Simulation summary

Calculations on Hf2Nb2VN5 (space group I4/mmm) with PW91 yield a degree of spin polarisation around E$_{F}$ of 17.79 % and a maximum atom-resolved spin moment of 1.296 μB.

Calculations on Mn2PAs (space group Pmn21) (+3% biaxial strain in the (001) plane, other dimensions held) with PBE yield a degree of spin polarisation around E$_{F}$ of -27.64 % and a maximum atom-resolved spin moment of 1.944 μB.

Calculations on PdOs$_{3}$Li$_{3}$O$_{8}$ (space group R$\bar{3}$m) with PBEsol yield a degree of spin polarisation around E$_{F}$ of -26.07 % and a maximum atom-resolved spin moment of 0.676 μB.

Calculations on SnFe$_{2}$BaO$_{6}$ (space group P4/mmm) (constrained to the PbFe$_{2}$SnO$_{6}$ lattice) with PBE yield a degree of spin polarisation around E$_{F}$ of 5.68 % and a maximum atom-resolved spin moment of 2.785 μB.

Calculations on Co$_{7}$Si$_{4}$ (space group P$\bar{6}$m2) (FM) with WC yield a degree of spin polarisation around E$_{F}$ of -27.10 % and a maximum atom-resolved spin moment of 1.058 μB.

Calculations on ordered Hf$_{0.5}$Ti$_{0.5}$Mo$_{0.5}$W$_{0.5}$O$_{4}$ (space group Pmmm) (+2% equibiaxial strain in (100)) with revPBE yield a degree of spin polarisation around E$_{F}$ of 33.12 % and a maximum atom-resolved spin moment of 1.298 μB.

Calculations on brucite-type H$_{2}$CoO$_{2}$ (-1.6% equibiaxial strain in (0001)) with rev-vdW-DF2 yield a degree of spin polarisation around E$_{F}$ of -99.88 %, a maximum atom-resolved spin moment of 2.608 μB, a ΔE vs. the undeformed cell of 1.763 meV/atom and an average in-plane stress (tensile positive) of -2.673 GPa.

With PBE, we obtain for Fe7Ni (space group Im-3m) (+3% uniaxial strain along [110]) a degree of spin polarisation around E$_{F}$ of -28.36 %, a maximum atom-resolved spin moment of 2.592 μB, a ΔE vs. the undeformed cell of 6.148 meV/atom and a uniaxial stress (tension positive) of 5.994 GPa.

With PBE, we obtain for Cr$_{4}$MgS$_{8}$ (space group R3m) (uniaxial strain ∥ [11$\bar{2}$0]: +3%) a degree of spin polarisation around E$_{F}$ of 88.92 %, a maximum atom-resolved spin moment of 2.783 μB, a ΔE vs. the undeformed cell of 3.834 meV/atom and a uniaxial stress (tension positive) of 2.096 GPa.

With r2SCAN+rVV10, we obtain for FePb$_{2}$N$_{2}$ (space group I4/mmm) (remark: doubtful) a degree of spin polarisation around E$_{F}$ of -30.78 %.

With WC, we obtain for VHfO$_{4}$ (space group P2$_{1}$/c) a degree of spin polarisation around E$_{F}$ of 98.09 % and a maximum atom-resolved spin moment of 0.967 μB.

Calculations on VMoN$_{2}$ (space group P4/mmm) (constrained to the ZrVN$_{2}$ lattice) with PBEsol (remark: doubtful) yield a degree of spin polarisation around E$_{F}$ of 20.47 % and a maximum atom-resolved spin moment of 1.005 μB.

Calculations on PdCoGeSi (space group Pmm2) (constrained to the CoNiGeSi lattice) with WC (remark: doubtful) yield a degree of spin polarisation around E$_{F}$ of -26.69 %.

Calculations on AgCuCoAl (space group F-43m) (at 10 GPa) with PBEsol (remark: doubtful) yield a degree of spin polarisation around E$_{F}$ of 2.31 % and a maximum atom-resolved spin moment of 0.355 μB.

Calculations on Ni$_{5}$CoFe$_{6}$ (space group P4/mmm) with PBEsol (remark: doubtful) yield a degree of spin polarisation around E$_{F}$ of -37.16 %.

Calculations on diiron trioxide (space group R$\bar{3}$c) (+3% equibiaxial strain in (0001)) with PBEsol yield a degree of spin polarisation around E$_{F}$ of -98.20 %, a maximum atom-resolved spin moment of 0.944 μB and an average in-plane stress (tensile positive) of 9.868 GPa. Experiment gives unstrained Fe2O3 (α, corundum, R-3c) an ordered moment of 5 μB (for Fe).

With PBE, we obtain for MoY$_{2}$N$_{2}$O$_{2}$ (space group P$\bar{6}$m2) (2.5 GPa) (remark: doubtful) a degree of spin polarisation around E$_{F}$ of -33.46 %.

Calculations on a two-dimensional (2D) nanosheet of VSSe with LDA yield a degree of spin polarisation around E$_{F}$ of 1.85 %.

With LDA, we obtain for O3-VNaS$_{2}$ (space group R$\bar{3}$m) (remark: not the ground state; doubtful: the average over energy may be far from the value at the Fermi level itself, and can even change the other way) a degree of spin polarisation around E$_{F}$ of 91.02 %.

Calculations on MoTaS3Se (space group P-6m2) (on the lattice of MoReS3Se) with PBE+D3(BJ) (remark: doubtful) yield a degree of spin polarisation around E$_{F}$ of -2.20 %.

Calculations on Mn$_{3}$Ba$_{2}$As$_{2}$O$_{2}$ (space group I$\bar{4}$m2) (uniaxial strain ∥ [110]: -2%) with PBEsol (remark: doubtful) yield a degree of spin polarisation around E$_{F}$ of -45.06 %.

With LDA, we obtain for HfNbV2O8 (space group P2/m) a degree of spin polarisation around E$_{F}$ of 81.41 % and a maximum atom-resolved spin moment of 1.266 μB.

Calculations on Fe2Ir3PdNi2 (space group Pmm2) with PBE (remark: not the ground state) yield a degree of spin polarisation around E$_{F}$ of -6.54 % and a maximum atom-resolved spin moment of 2.950 μB.

With PBEsol, we obtain for Cr3Hf2ZrN6 (space group Amm2) (at 4 GPa) a degree of spin polarisation around E$_{F}$ of 9.65 % and a maximum atom-resolved spin moment of 2.442 μB.

With rev-vdW-DF2, we obtain for a two-dimensional (2D) nanosheet of V$_{3}$SSe$_{2}$Te$_{3}$ (constrained to the Pt$_{3}$SSe$_{2}$Te$_{3}$ lattice) a degree of spin polarisation around E$_{F}$ of 78.91 % and a maximum atom-resolved spin moment of 1.520 μB.

With LDA, we obtain for ordered Sr$_{0.5}$Ca$_{0.5}$CrBi$_{2}$ (space group P4mm) (remark: not the ground state) a degree of spin polarisation around E$_{F}$ of -21.08 % and a maximum atom-resolved spin moment of 2.527 μB.

With PBE, we obtain for Co$_{3}$Ti$_{3}$Ge$_{2}$Si (space group P$\bar{6}$2m) (-1% equibiaxial strain in (0001)) a degree of spin polarisation around E$_{F}$ of 5.66 %, a maximum atom-resolved spin moment of 0.122 μB, a ΔE vs. the undeformed cell of 2.445 meV/atom and an average in-plane stress (tensile positive) of -2.457 GPa.

Calculations on Cr2PAs (space group Pmn21) (+3% uniaxial strain along [010]) with PBE yield a degree of spin polarisation around E$_{F}$ of 38.15 %, a maximum atom-resolved spin moment of 1.008 μB and a uniaxial stress (tension positive) of 4.906 GPa.

With SCAN, we obtain for La$_{2}$RuBiO$_{6}$ (space group R3) a degree of spin polarisation around E$_{F}$ of -100 % and a maximum atom-resolved spin moment of 0.789 μB.

With r2SCAN, we obtain for TiYSi (space group P4/nmm) a degree of spin polarisation around E$_{F}$ of -28.98 % and a maximum atom-resolved spin moment of 0.686 μB.

Calculations on AlV$_{4}$Se$_{8}$ (space group F$\bar{4}$3m) (constrained to the V$_{4}$AlS$_{8}$ lattice) with PBE (remark: doubtful: the average over energy may be far from the value at the Fermi level itself, and can even change the other way) yield a degree of spin polarisation around E$_{F}$ of -8.81 %.

With PBEsol, we obtain for VTiCa$_{2}$O$_{6}$ (space group P4/mmm) (3 GPa) a degree of spin polarisation around E$_{F}$ of 35.52 %.